{"compound": "tetragonal SnGeO4(100) surface", "space_group": "No. 119", "system": "7.8 Å thin film", "method": "MACE-MPA-0 (machine-learned potential)", "surface energy [J/m2]": 0.76}
{"compound": "trigonal WMoS3Se", "space_group": "No. 156", "system": "neutral point defect Li_i, supercell of 24 atoms", "method": "GFN1-xTB (tight binding)", "calculated gap between filled and empty levels [eV]": 0.000}